crystal; system; functional; remark; change in standard Gibbs free energy at 25 °C [kJ mol⁻¹]
aqueous conversion of [Cu(C2F3O2)(H2O)3] (distorted tetrahedral, singlet, ligand bound by 1 carboxyl O) to [Cu(C2F3O2)(H2O)] (linear, singlet, ligand bound by 1 carboxyl O); "balanced by liquid water; ligand, in any protonation state: trifluoroacetate"; PBE0-D3(BJ)/SMD//B3LYP-D4 with no outer waters; not checked against measurements; -15.1
aqueous conversion of [InF3(OH)(H2O)2]⁻ (octahedral, singlet) to [InF3(OH)]⁻ (tetrahedral, singlet); balanced by liquid water; LC-ωPBE-D3(BJ)/SMD//B3LYP-D4 with no outer waters; not checked against measurements; -3.3
aqueous conversion of [Cu(H2O)6]²⁺ (octahedral, doublet) to [Cu(H2O)4]²⁺ (square planar, doublet); balanced by liquid water; LC-ωPBE-D3(BJ)/SMD//B3LYP-D4 with no outer waters; not checked against measurements; 23.6
aqueous conversion of [Cr(OH)2(H2O)3] (square pyramidal, quintet) to [Cr(OH)2(H2O)2] (square planar, quintet); balanced by liquid water; LC-ωPBE-D3(BJ)/SMD//B3LYP-D4 with no outer waters; not checked against measurements; -11.9
aqueous conversion of [Cr(HO2)3(H2O)3] (octahedral, quartet, ligand bound by 3 O, protonated at O ×3) to [Cr(HO2)3(H2O)2] (octahedral, quartet, ligand bound by 3 O and 1 OH, protonated at O ×2 and coordinated O); "balanced by liquid water; ligand, in any protonation state: peroxide"; PBE0-D3(BJ)/SMD//B3LYP-D4 with no outer waters; not checked against measurements; 16.1
aqueous conversion of [WO2(C4H3O6)(OH)(H2O)]²⁻ (distorted octahedral, singlet, ligand bound by 1 alcohol O and 1 carboxyl O, protonated at alcohol O) to [WO2(C4H3O6)(OH)]²⁻ (octahedral, singlet, ligand bound by 1 alcohol O and 2 carboxyl O, protonated at alcohol O); "balanced by liquid water; ligand, in any protonation state: L-tartrate"; PBE0-D3(BJ)/SMD//B3LYP-D4 with no outer waters; not checked against measurements; -12.8
the aqueous conversion of [Ce(SO4)2(OH)(H2O)3]⁻ (distorted dodecahedral, singlet, ligand bound by 4 sulfuryl O) to [Ce(SO4)2(OH)(H2O)4]⁻ (capped square antiprismatic, singlet, ligand bound by 4 sulfuryl O); "balanced by liquid water; ligand, in any protonation state: sulfate"; PBE0-D3(BJ)/SMD//B3LYP-D4 with no outer waters; not checked against measurements; 19.6
aqueous conversion of [MnCl(OH)(H2O)4] (octahedral, sextet) to [MnCl(OH)(H2O)2] (tetrahedral, sextet); balanced by liquid water; LC-ωPBE-D3(BJ)/SMD//B3LYP-D4 with no outer waters; "not checked against measurements; a structure keeps a stray imaginary mode"; -26.0
[Hf(OH)5(H2O)]⁻(aq) → [Hf(OH)5]⁻(aq) step (octahedral → TBP, both in the singlet state); balanced by liquid water; ωB97M-V/SMD//B3LYP-D4 with no outer waters; not checked against measurements; 6.6
aqueous conversion of [Ce(C5H7O2)(OH)(H2O)5]⁺ (dodecahedral, doublet, ligand bound by 2 carbonyl O) to [Ce(C5H7O2)(OH)(H2O)5]⁺ (square antiprismatic, doublet, ligand bound by 2 carbonyl O); ligand, in any protonation state: acetylacetonate; ωB97M-V/SMD//B3LYP-D4 with 12 explicit outer waters and a learned potential's vibrations; "not checked against measurements; unsure by about 10 kJ/mol"; 12.0
the aqueous conversion of [Co(H3SiO4)2(H2O)4] (octahedral, quartet, ligand bound by 2 O, protonated at O ×6) to [Co(H3SiO4)2(H2O)3] (trigonal bipyramidal, quartet, ligand bound by 2 O, protonated at O ×6); "balanced by liquid water; ligand, in any protonation state: silicate"; PBE0-D3(BJ)/SMD//B3LYP-D4 with no outer waters; not checked against measurements; -4.1
the aqueous conversion of [Zn(C2H3N3)(H2O)5]²⁺ (octahedral, singlet, ligand bound by 1 ring N, protonated at ring N) to [Zn(C2H3N3)(H2O)4]²⁺ (trigonal bipyramidal, singlet, ligand bound by 1 ring N, protonated at ring N); "balanced by liquid water; ligand, in any protonation state: 1,2,4-triazole"; LC-ωPBE-D3(BJ)/SMD//B3LYP-D4 with no outer waters; not checked against measurements; 7.4
the aqueous conversion of [In(CH2N5)(CH3N5)(OH)(H2O)3]⁺ (octahedral, singlet, ligand bound by 2 ring N, protonated at ring N) to [In(CH3N5)2(OH)2(H2O)2]⁺ (octahedral, singlet, ligand bound by 2 ring N, protonated at ring N ×2); "balanced by liquid water; ligand, in any protonation state: 5-aminotetrazolate"; ωB97M-V/SMD//B3LYP-D4 with 12 explicit outer waters and a learned potential's vibrations; "not checked against measurements; unsure by about 10 kJ/mol"; 8.0
change from octahedral [TaF(OH)4(H2O)] (S = 0) to trigonal bipyramidal [TaF(OH)4] (S = 0) in aqueous medium; balanced by liquid water; r2SCAN-D4/SMD//B3LYP-D4 with no outer waters; not checked against measurements; 18.4
aqueous conversion of [CrO2Cl2(H2O)2] (octahedral, singlet) to [CrO2Cl2] (tetrahedral, singlet); balanced by liquid water; ωB97M-V/SMD//B3LYP-D4 with 12 explicit outer waters and a learned potential's vibrations; "not checked against measurements; unsure by about 10 kJ/mol"; 18.0
the aqueous conversion of [MoO2(H3SiO4)2(OH)]⁻ (trigonal bipyramidal, singlet, ligand bound by 2 O, protonated at O ×6) to [MoO2(H2SiO4)(H3SiO4)]⁻ (trigonal bipyramidal, singlet, ligand bound by 3 O, protonated at O ×5); "balanced by liquid water; ligand, in any protonation state: silicate"; ωB97M-V/SMD//B3LYP-D4 with no outer waters; not checked against measurements; -3.7
aqueous conversion of [Mn(H3SiO4)(H2O)5]⁺ (octahedral, sextet, ligand bound by 1 O, protonated at O ×3) to [Mn(H3SiO4)(H2O)6]⁺ (pentagonal bipyramidal, sextet, ligand bound by 1 O, protonated at O ×3); "balanced by liquid water; ligand, in any protonation state: silicate"; PBE0-D3(BJ)/SMD//B3LYP-D4 with no outer waters; not checked against measurements; 29.5
aqueous conversion of [Ce(C4H4O6)(H2O)6]²⁺ (square antiprismatic, singlet, ligand bound by 1 alcohol O and 1 carboxyl O, protonated at alcohol O and carboxyl O) to [Ce(C4H4O6)(H2O)7]²⁺ (capped square antiprismatic, singlet, ligand bound by 1 alcohol O and 1 carboxyl O, protonated at alcohol O and carboxyl O); "balanced by liquid water; ligand, in any protonation state: L-tartrate"; ωB97M-V/SMD//B3LYP-D4 with 12 explicit outer waters and a learned potential's vibrations; "not checked against measurements; unsure by about 10 kJ/mol"; 8.0
the aqueous conversion of [TiO(H3SiO4)(OH)2]⁻ (tetrahedral, singlet, ligand bound by 1 O, protonated at O ×3) to [Ti(H3SiO4)(OH)4(H2O)]⁻ (octahedral, singlet, ligand bound by 1 O, protonated at O ×3); "balanced by liquid water; ligand, in any protonation state: silicate"; ωB97M-V/SMD//B3LYP-D4 with no outer waters; not checked against measurements; 25.6
aqueous conversion of [Pd(NH2OH)(OH)(H2O)2]⁺ (square planar, singlet, ligand bound by 1 amine N, protonated at O on N) to [Pd(NH2O)(H2O)2]⁺ (square planar, singlet, ligand bound by 1 O on N and 1 amine N); "balanced by liquid water; ligand, in any protonation state: hydroxylamine"; LC-ωPBE-D3(BJ)/SMD//B3LYP-D4 with no outer waters; not checked against measurements; 2.1
aqueous conversion of [Fe(C7H6N2)(OH)(H2O)4]²⁺ (octahedral, sextet, ligand bound by 1 ring N, protonated at ring N) to [Fe(C7H6N2)(OH)(H2O)3]²⁺ (trigonal bipyramidal, sextet, ligand bound by 1 ring N, protonated at ring N); "balanced by liquid water; ligand, in any protonation state: benzimidazole"; r2SCAN-D4/SMD//B3LYP-D4 with no outer waters; not checked against measurements; 18.9
aqueous conversion of [In(C5HF6O2)(H2O)4]²⁺ (octahedral, singlet, ligand bound by 2 carbonyl O) to [In(C5HF6O2)(H2O)5]²⁺ (pentagonal bipyramidal, singlet, ligand bound by 2 carbonyl O); "balanced by liquid water; ligand, in any protonation state: hexafluoroacetylacetonate"; LC-ωPBE-D3(BJ)/SMD//B3LYP-D4 with no outer waters; not checked against measurements; 19.9
aqueous conversion of [Ce(NH3)(H2O)8]⁴⁺ (tricapped trigonal prismatic, singlet) to [Ce(NH3)(H2O)7]⁴⁺ (square antiprismatic, singlet); balanced by liquid water; PBE0-D3(BJ)/SMD//B3LYP-D4 with no outer waters; not checked against measurements; -1.0
aqueous conversion of [FeCl(OH)(H2O)4] (octahedral, quintet) to [FeCl(OH)(H2O)3] (trigonal bipyramidal, quintet); balanced by liquid water; PBE0-D3(BJ)/SMD//B3LYP-D4 with no outer waters; not checked against measurements; -14.7